DFT results

Crystal  System  Method  Remark  Result
InGaZnO<sub>4</sub> with an amorphous structure  O atom (bonded to 1 In, 1 Ga and 2 Zn at 1.97 to 2.16 Å), quenched, defect-free, sample ID 7  HSE06 on r2SCAN geometries  such values missed their lab check; a learned potential made the glass  quadrupole coupling C_Q of ¹⁷O -2.04 MHz
amorphous Ga2O3  O atom (bonded to 3 Ga; to 4 Ga without the defect; 3.35 Å from the defect) at interstitial H (charge +1; as a hydroxyl; nearest metals Ga at 2.5 Å, Ga at 2.6 Å, Ga at 2.6 Å, Ga at 3.2 Å and Ga at 3.3 Å)  DFT (r2SCAN)  such values missed their lab check; a learned potential made the glass  quadrupole coupling C_Q of ¹⁷O 3.37 MHz; field-gradient asymmetry η 0.74
non-crystalline In–Ga–Zn oxide with [In]:[Ga]:[Zn] = 1:3:6  O atom (bonded to 2 Ga and 1 Zn; 3.10 Å from the defect) at interstitial H (charge -1; as H on metal; nearest metals Zn at 1.6 Å, Ga at 2.4 Å, Zn at 2.8 Å, Zn at 2.9 Å and Zn at 3.0 Å)  LAK on r2SCAN geometries  such values missed their lab check; a learned potential made the glass; usually not the lowest form at this charge  quadrupole coupling C_Q of ¹⁷O 5.09 MHz
amorphous In-Ga-O with In:Ga = 1:1  O atom (bonded to 4 In at 2.11 to 2.22 Å), quenched, defect-free, sample ID 3  LAK on r2SCAN geometries  such values missed their lab check; a learned potential made the glass  quadrupole coupling C_Q of ¹⁷O 2.35 MHz
amorphous In-Ga-Zn oxide (In:Ga:Zn = 3:1:1)  O atom (bonded to 2 In and 1 Zn; 3.06 Å from the defect) at interstitial H (charge -1; as a hydroxyl; nearest metals In at 2.7 Å, In at 2.8 Å, In at 2.9 Å, In at 3.0 Å and Zn at 3.1 Å)  HSE06 on r2SCAN geometries  such values missed their lab check; a learned potential made the glass; metals trap two of the electrons, and in HSE06 such forms are almost never as stable as charge +1; includes a lasting rearrangement of the glass  quadrupole coupling C_Q of ¹⁷O 4.73 MHz
amorphous In-Zn oxide (In:Zn = 1:2)  O atom (bonded to 1 In and 3 Zn; 3.02 Å from the defect) at interstitial H (charge -1; as H on metal; nearest metals Zn at 1.6 Å, In at 2.0 Å, Zn at 2.3 Å, Zn at 2.8 Å and In at 3.3 Å)  LAK on r2SCAN geometries  such values missed their lab check; a learned potential made the glass; usually not the lowest form at this charge  quadrupole coupling C_Q of ¹⁷O -2.29 MHz
amorphous In-Ga-O with In:Ga = 1:5  O atom (bonded to 1 In and 2 Ga; 2.56 Å from the defect) at an O vacancy holding one H (charge -1; as H on metal; the missing O was bonded to 3 Ga; nearest metals Ga at 1.9 Å, Ga at 2.0 Å, Ga at 2.6 Å, Ga at 3.2 Å and Ga at 3.4 Å)  HSE06 on r2SCAN geometries  such values missed their lab check; a learned potential made the glass; metals trap two of the electrons, and in HSE06 such forms are almost never as stable as charge +1  quadrupole coupling C_Q of ¹⁷O 5.17 MHz
non-crystalline In–Ga–Zn oxide with [In]:[Ga]:[Zn] = 1:1:2  O atom (bonded to 3 In and 1 Ga; 3.45 Å from the defect) at an O vacancy holding one H (charge -1; as H on metal; the missing O was bonded to 1 Ga and 2 Zn; nearest metals Zn at 1.6 Å, Zn at 1.9 Å, Ga at 2.0 Å, Zn at 2.9 Å and Ga at 3.3 Å)  LAK on r2SCAN geometries  such values missed their lab check; a learned potential made the glass; it may ionize in a larger cell; metals trap two of the electrons, and in HSE06 such forms are almost never as stable as charge +1  quadrupole coupling C_Q of ¹⁷O 2.77 MHz
non-crystalline In–Ga–Zn oxide with [In]:[Ga]:[Zn] = 3:1:2  O atom (bonded to 1 In and 3 Zn at 1.89 to 2.15 Å), quenched, defect-free, sample ID 1  r2SCAN with semicore states  such values missed their lab check; a learned potential made the glass  quadrupole coupling C_Q of ¹⁷O 0.44 MHz
amorphous In-Ga-O with In:Ga = 3:1  O atom (bonded to 4 In at 2.09 to 2.46 Å), quenched, defect-free, sample ID 2  LAK on r2SCAN geometries  such values missed their lab check; a learned potential made the glass  quadrupole coupling C_Q of ¹⁷O 1.34 MHz
amorphous In-Ga-Zn oxide (In:Ga:Zn = 1:3:2)  O atom (of a hydroxyl; neighbours Zn at 2.00 Å (which has 4 O), Zn at 2.06 Å (4 O), In at 2.26 Å (5 O); H at 1.000 Å; 1.0 Å from the defect) at interstitial H (charge +1; as a hydroxyl; nearest metals Zn at 2.5 Å, In at 2.5 Å, Ga at 2.5 Å, Zn at 2.6 Å and In at 2.7 Å)  LAK on r2SCAN geometries  such values missed their lab check; a learned potential made the glass  quadrupole coupling C_Q of ¹⁷O -3.07 MHz; field-gradient asymmetry η 0.68
amorphous In-Ga-Zn oxide (In:Ga:Zn = 3:2:1)  O atom (bonded to 1 In and 2 Ga; 3.72 Å from the defect) at interstitial H (charge +1; as a hydroxyl; nearest metals Ga at 2.4 Å, Ga at 2.7 Å, In at 2.8 Å, Ga at 3.1 Å and Ga at 3.4 Å)  HSE06 on r2SCAN geometries  such values missed their lab check; a learned potential made the glass  quadrupole coupling C_Q of ¹⁷O 5.66 MHz
amorphous In-Zn-O with In:Zn = 5:1  O atom (bonded to 3 In and 1 Zn at 2.04 to 2.13 Å), quenched, defect-free, sample ID 1  LAK on r2SCAN geometries  such values missed their lab check; a learned potential made the glass  quadrupole coupling C_Q of ¹⁷O -2.82 MHz
non-crystalline In–Ga–Zn oxide with [In]:[Ga]:[Zn] = 5:1:6  O atom (bonded to 1 In and 3 Zn; 3.88 Å from the defect) at an O vacancy (charge +2; the missing O was bonded to 2 In and 2 Zn; nearest metals In at 2.2 Å, Zn at 2.2 Å, Zn at 2.2 Å, In at 2.3 Å and Zn at 3.6 Å)  HSE06 on r2SCAN geometries  such values missed their lab check; a learned potential made the glass; includes a lasting rearrangement of the glass  quadrupole coupling C_Q of ¹⁷O 1.47 MHz
amorphous Ga-Zn-O with Ga:Zn = 5:1  O atom (bonded to 2 Ga and 2 Zn; 2.84 Å from the defect) at interstitial H (charge +1; as a hydroxyl; nearest metals Zn at 2.4 Å, Ga at 2.6 Å, Ga at 2.6 Å, Zn at 2.8 Å and Zn at 2.8 Å)  LAK on r2SCAN geometries  such values missed their lab check; a learned potential made the glass  quadrupole coupling C_Q of ¹⁷O 3.03 MHz
non-crystalline In–Ga–Zn oxide with [In]:[Ga]:[Zn] = 5:1:3  O atom (bonded to 3 In and 1 Zn at 1.98 to 2.17 Å), quenched, defect-free, sample ID 4  r2SCAN with semicore states  such values missed their lab check; a learned potential made the glass  quadrupole coupling C_Q of ¹⁷O 1.73 MHz
amorphous In-Zn oxide (In:Zn = 1:1)  O atom (bonded to 4 In at 2.11 to 2.32 Å), defect-free, quenched sample 3  LAK on r2SCAN geometries  such values missed their lab check; a learned potential made the glass  quadrupole coupling C_Q of ¹⁷O -1.79 MHz
non-crystalline In–Ga–Zn oxide with [In]:[Ga]:[Zn] = 2:1:1  O atom (bonded to 1 In, 1 Ga and 1 Zn; 3.75 Å from the defect) at an O vacancy (charge +2; the missing O was bonded to 2 In, 1 Ga and 1 Zn; nearest metals In at 2.1 Å, Zn at 2.4 Å, Ga at 2.4 Å, In at 2.7 Å and In at 3.5 Å)  HSE06 on r2SCAN geometries  such values missed their lab check; a learned potential made the glass; the structure isn't a minimum in HSE06  quadrupole coupling C_Q of ¹⁷O 5.12 MHz
non-crystalline In–Ga–Zn oxide with [In]:[Ga]:[Zn] = 1:4:1  O atom (bonded to 3 Ga and 1 Zn; 2.92 Å from the defect) at an O vacancy (charge 0; the missing O was bonded to 1 In and 2 Ga; nearest metals Ga at 1.3 Å, Ga at 1.7 Å, In at 2.5 Å, Ga at 3.1 Å and Ga at 3.4 Å)  HSE06 on r2SCAN geometries  such values missed their lab check; a learned potential made the glass  quadrupole coupling C_Q of ¹⁷O 2.64 MHz
non-crystalline In–Ga–Zn oxide with [In]:[Ga]:[Zn] = 1:2:1  O atom (bonded to 2 In and 1 Ga; 1.62 Å from the defect) at an O vacancy holding two H (charge +2; as one H on metal and a hydroxyl; the missing O was bonded to 1 In, 2 Ga and 1 Zn; nearest metals Ga at 1.7 Å, Ga at 2.2 Å, In at 2.4 Å, Zn at 2.5 Å and Zn at 3.6 Å)  HSE06 on r2SCAN geometries  such values missed their lab check; a learned potential made the glass  quadrupole coupling C_Q of ¹⁷O 4.32 MHz
amorphous In-Zn-O with In:Zn = 2:1  O atom (bonded to 3 In; 2.63 Å from the defect) at interstitial H (charge -1; as H on metal; nearest metals Zn at 1.6 Å, In at 2.1 Å, In at 3.1 Å, In at 3.6 Å and Zn at 3.6 Å)  DFT (r2SCAN)  such values missed their lab check; a learned potential made the glass; usually not the lowest form at this charge  quadrupole coupling C_Q of ¹⁷O 4.16 MHz; field-gradient asymmetry η 0.64
non-crystalline In–Ga–Zn oxide with [In]:[Ga]:[Zn] = 2:3:1  O atom (bonded to 2 In and 1 Ga; 3.56 Å from the defect) at interstitial H (charge +1; as a hydroxyl; nearest metals Ga at 2.6 Å, In at 2.6 Å, Ga at 2.7 Å, In at 2.8 Å and In at 3.0 Å)  HSE06 on r2SCAN geometries  such values missed their lab check; a learned potential made the glass  quadrupole coupling C_Q of ¹⁷O 5.59 MHz
amorphous Ga-Zn-O with Ga:Zn = 1:1  O atom (bonded to 3 Ga at 1.80 to 1.88 Å), quenched, defect-free, sample ID 2  HSE06 on r2SCAN geometries  such values missed their lab check; a learned potential made the glass  quadrupole coupling C_Q of ¹⁷O 4.76 MHz
In<sub>2</sub>O<sub>3</sub> with an amorphous structure  O atom (bonded to 4 In at 2.06 to 2.26 Å), quenched, defect-free, sample ID 2  r2SCAN with semicore states  such values missed their lab check; a learned potential made the glass  quadrupole coupling C_Q of ¹⁷O -3.41 MHz
non-crystalline In–Ga–Zn oxide with [In]:[Ga]:[Zn] = 4:1:1  O atom (neighbours In at 2.03 Å (which has 4 O), In at 2.14 Å (4 O), In at 2.17 Å (6 O); 2.0 Å from the defect) at an O vacancy (charge +2; the missing O was bonded to 4 In; nearest metals In at 2.2 Å, In at 2.2 Å, In at 2.7 Å, In at 3.4 Å and In at 3.7 Å)  LAK on r2SCAN geometries  such values missed their lab check; a learned potential made the glass; includes a lasting rearrangement of the glass  quadrupole coupling C_Q of ¹⁷O 5.90 MHz; field-gradient asymmetry η 0.09